crystal, system, functional, remark, BE(Hf 4f7/2) relative to E_vac of the surface prior to adsorption (single-line experimental calibration) [eV]
hydroxylated (-111) surface of monoclinic HfO2 with 2.3 terminal and 2.3 bridging OH groups per nm², "Hf atom (in C6H18HfN3; bonded to 3 N, and to 2 O of the surface) of the adsorbed product of the step O-H* + HfCp(NMe2)3 → O-Hf(NMe2)3* + CpH, coverage 0.76 per nm²", HSE06 ΔSCF on r2SCAN+rVV10 geometries, "its lab check passed, but had no case like this; its calibration, in a metal, may not carry over; the product may have lower forms; less sure for a transition metal in a compound", 20.60